Formula	Space group	Functional	Computed VBM–CBM gap [eV]
Ba2InTiTe5	Cmc21, no. 36	HSE	1.42
HgCd4O5	C2/m, no. 12	HSE	0.28
Sc5Al3	C2/m	r²SCAN	0.00
C3H4BN2Cl3	P-1, no. 2	HSE	5.69
Tl2CeSb2Se6	C2/m, no. 12	r2SCAN+rVV10	0.62
K2IrH6	Fm-3m, no. 225	HSE	2.03
KBeCmF6	P21/m	HSE	7.52
K4Y3PaTe8	R-3m, no. 166	r2SCAN+rVV10	0.00
CsPtO2	Cmcm, no. 63	HSE	1.64
CsGeSb	P3m1, no. 156	HSE	0.33
Bi2InSe4Cl	C2/m	HSE	1.69
NHS2O4Cl2	P21/c, no. 14	r2SCAN+rVV10	4.76
MnPt2Se6	C2/m, no. 12	HSE	0.40
Sc4BBr2Cl3	C2/m, no. 12	HSE	0.00
barentsite (Na7Al(CO3)2(HCO3)2F4)	-	GW (G₀W₀@r2SCAN)	9.18
Cs2HgTeBr6	Fm-3m, no. 225	HSE	0.00